Calculated properties

PBE0-D3(BJ)//ωB97X-D3(BJ) run on gas-phase dissociative electron attachment e⁻ + BCl(OtBu) → B(OtBu) + Cl⁻ (remark: not checked against measurements) finished: thermochemical threshold energy at 0 K = -0.14 eV
ωB97X-D3(BJ) run on transition state for the gas-phase protolysis reaction Ir(CH₂CHCH₂)(CO)₃ + HCl → IrCl(CO)₃ + CH₃CHCH₂, reaction path with spin multiplicity 1 finished: magnitude of the imaginary frequency = 977 cm-1, total Hirshfeld charge on the first reactant's atoms = 0.09 e
r2SCAN meta-GGA run on monoclinic HfO2 [P21/c], F on O's site next to a vacancy of O, in its lowest form at each charge (remark: the pair may not be bound; its two charges lie on unlike sites or axes; not checked against measurements) finished: transition level above valence band (+2/+1) = 3.04 eV, pressure coefficient of the transition level's height above the valence band (+2/+1) = 1 meV/GPa, pressure coefficient of the transition level's depth below the conduction band (+2/+1) = 5 meV/GPa
HSE06 ΔSCF on r2SCAN+rVV10 geometries run on clean surface of InGaZnO₄ in the amorphous phase, surface Zn atom (bonded to 3 O, and to O of the adsorbate; 1.5 Å below the adsorbate-free surface's top heavy atom) beside intact adsorbed CO2, adsorption density 0.86 nm⁻² (remark: its lab check passed, but had no case like this; one small patch, and a learned potential made the glass; a bond of the surface opens) finished: core-level Zn 2p3/2 binding-energy shift (relative to the substrate's own line) = 0.33 eV
transition-state theory on optB88-vdW//r2SCAN+rVV10 run on β-Si3N4(0001) with 6.0 OH and 6.0 NH per nm², (ethylcyclopentadienyl)(pyrrolyl)ruthenium adsorbed, 1.50 nm² cell (remark: not checked against measurements; the slab has a lower form) finished: Arrhenius activation energy of molecular desorption (250 °C) = 1.11 eV, log10 of the rate constant of molecular desorption in s⁻¹ (150 °C) = 5.0, log10 of the rate constant of molecular desorption in s⁻¹ (250 °C) = 7.5, log10 of the rate constant of molecular desorption in s⁻¹ (350 °C) = 9.2, log10 of the rate constant of molecular desorption in s⁻¹ (450 °C) = 10.5
optB88-vdW//rev-vdW-DF2 run on acac(ads) + H₂O(ads) → Hacac(ads) + OH(ads) on Ru(101̄1), Hacac: acetylacetone (enol), acac: acetylacetonate (remark: not checked against measurements) finished: reaction energy (each species adsorbed separately) = 0.02 eV
LAK + defect scattering theory run on SiTi [Pnma], Pt on the Ti site (remark: not checked against measurements; only the initial slope, as a whole at.% may add far less) finished: residual resistivity in the dilute limit (averaged over directions) = 204 μΩ cm per at.%
optB88-vdW//rev-vdW-DF2 run on *Ru(PF₃)₄ → *Ru(PF₃)₃ + *PF₃ on the Al-terminated (100) facet of RuAl (remark: this method puts whole depositions too far uphill; an adsorbate has partly split) finished: reaction energy (each species adsorbed separately) = -2.07 eV
harmonic transition-state theory on rev-vdW-DF2 run on the reaction MoO2Br2* → MoOBr2* + O* on Mo(110) precovered with 14.3 Zn per nm², 1.12 nm² cell (remark: this method missed its lab check on clean surfaces' barriers; DFT didn't follow the whole path; may be too fast, as any rise to the separated fragments isn't counted) finished: log10 of the forward rate constant in s⁻¹ (200 °C) = 0.0, log10 of the forward rate constant in s⁻¹ (300 °C) = 2.1, log10 of the forward rate constant in s⁻¹ (400 °C) = 3.7, log10 of the reaction probability per collision from the gas (300 °C) = -3.8
rev-vdW-DF2 run on SiMe3(NH2) adsorbed on bare Cu(111), coverage 1.14 per nm², intact finished: shortest bond from adsorbate N to surface Cu = 2.15 Å
HSE06 (partly with r2SCAN force constants) + T-matrix and Boltzmann transport run on 3C-CSi, Gd on the C site, defect charge +3, Gd in a relaxed off-site position, scattering by free carriers excluded, 1e20 defects per cm³ (remark: the same calculation in r2SCAN missed its lab check on dopants that give free carriers; the defect's scattering is probably a little low; may not be converged in the phonon mesh; from a small supercell, whose images affect the defect strongly) finished: lattice thermal conductivity at 300 K (with only the defect's force-constant change) = 184 W/(m K)
r2SCAN+rVV10 run on H-passivated Ge(001)-(2×1), neutral C atom on Ge's site, A = 1.28 nm² per surface cell (remark: this method missed its lab check) finished: segregation energy from the ninth atomic layer to the sixth atomic layer (negative if favourable) = -0.03 eV
r2SCAN+rVV10 run on single Au atom adsorbed on free-standing puckered GeS monolayer finished: most stable charge with Fermi level in mid gap = 0.00 e
optB88-vdW//rev-vdW-DF2 run on CH₃CHCHC(CH₃)O adspecies on the Si termination of CoSi₂(111) (remark: the same calculation in rev-vdW-DF2 missed its lab check) finished: adsorption energy (negative if bound) = -1.60 eV, formation energy (against CH4(g), H2O(g) and H2(g)) = 3.70 eV
B2GP-PLYP-D3(BJ)//ωB97X-D3(BJ) run on gas-phase electron-impact dissociative ionization e + CHFI₂ → CFI₂⁺ + H + 2e (remark: this method's mean absolute error is over its lab check's limit) finished: thermochemical threshold energy at 0 K = 11.52 eV
rev-vdW-DF2 run on H-covered Si(001)-2×1, band of the antisymmetric B-H stretch of BH2 bonded to two Ge (one mode per cell) at the reacting site after the step BH3(g) + H* → BH2* + H2(g) (at a surface Ge atom next to Ge), 2.4 nm² cell (remark: the product may have lower forms) finished: mean length of the stretching bonds = 1.207 Å
scalar-relativistic Hartree-Fock run on isolated neutral Mn–Br atom pair, lowest state found, E(AB) − E(A) − E(B) (remark: not checked against measurements) finished: interaction energy (1.2 Å apart) = 51.00 eV, interaction energy (1.3 Å apart) = 33.83 eV, interaction energy (1.4 Å apart) = 22.55 eV, interaction energy (1.5 Å apart) = 14.95 eV, interaction energy (1.6 Å apart) = 9.386 eV, interaction energy (1.8 Å apart) = 2.325 eV
HSE06 on r2SCAN geometries run on a-InGaZnO (In:Ga:Zn = 1:1:2), In atom (neighbours O at 2.14, 2.16, 2.18, 2.21, 2.22 and 2.44 Å; nearest metal In at 3.20 Å; 5.08 Å from the defect) at an O vacancy (charge +1; the missing O was bonded to 2 In and 2 Zn; nearest metals Zn at 1.7 Å, In at 2.3 Å, In at 2.8 Å, Zn at 3.1 Å and Ga at 3.1 Å) (remark: not checked against measurements; a learned potential made the glass; it may ionize in a larger cell; this method's Ga and In couplings were 30 to 70% too small in two measured radicals; the isotropic part lacks core polarization; this form is never the stable one in HSE06) finished: isotropic ¹¹⁵In hyperfine coupling = 104 MHz, principal ¹¹⁵In hyperfine value (smallest in size) = 103 MHz, principal ¹¹⁵In hyperfine value (middle in size) = 103 MHz, principal ¹¹⁵In hyperfine value (largest in size) = 107 MHz
r2SCAN ΔSCF on r2SCAN+rVV10 geometries run on bare NiSi (010) substrate (Pnma axes, b < a, c), O atom (in Cl3MoO; bonded to Mo, and to Si of the surface) of reacted MoOCl4 (split into Cl3MoO (on Ni and Si) and Cl (on Si)), adsorption density 0.89 nm⁻² (remark: its lab check passed, but had no case like this; the thin slab distorts; the surface is metastable, as it has a lower form; other products may be lower) finished: core-level O 1s binding energy (from the Fermi level, calibrated to one measured line) = 530.40 eV
ωB97M-V//ωB97X-D3(BJ) run on the gas-phase dissociation MoCl2(NH2)⁻ → MoCl(NH2)⁻ + Cl (remark: not checked against measurements; a ground state's spin is unsure) finished: dissociation energy at 0 K = 4.64 eV
HSE06-D3(BJ)//r2SCAN+rVV10 with a ωB97M-V cluster correction run on amorphous SiO₂ terminated with free OH groups at 1.4 per nm², etch step (*O)3Si(OH) + HF(g) + H2O(g) → (*O)3SiF + H2O(g) + H2O(g) (HF replacing OH, with H2O as the proton's relay), four-coordinate Si site, Si-O = 1.62/1.64/1.64/1.66 Å in the initial state, 1.62 Å bond dissociates, 1.45 nm² periodic cell (remark: not checked against measurements; a lower adsorbed state, with the proton already passed, may exist; one patch of a glass that a learned potential made; one site of one small amorphous model; the surface is metastable, as it has a lower form) finished: co-adsorption energy of both molecules before reaction (negative if bound) = -0.96 eV
RPBE on r2SCAN geometries run on GePt [Pnma], slip along [010] on the (001) plane, cut between planes with d = 1.07 Å, axes chosen so that c > a > b (remark: not checked against measurements) finished: unstable stacking fault energy (relaxed only along the normal) = 1144 mJ/m²
RPBE//rev-vdW-DF2 run on SiCl adsorbed on Sc/Si-terminated ScSi(010) (axes c < a < b) (remark: the same calculation in rev-vdW-DF2 missed its lab check; a bond is so stretched that an adsorbate may be little more than its pieces) finished: formation energy (against SiH4(g), HCl(g) and H2(g)) = -1.46 eV
RPBE//rev-vdW-DF2 run on reaction Ru(dmbd)(CO)3* → Ru(CH3C(CH2)C(CH2)CH2)(CO)3* + H* on Ru/Si-terminated CsCl-type RuSi(110), dmbd: 2,3-dimethylbutadiene (remark: the reactant is unbound in this method, so this means little) finished: activation barrier from the adsorbed reactant = 1.14 eV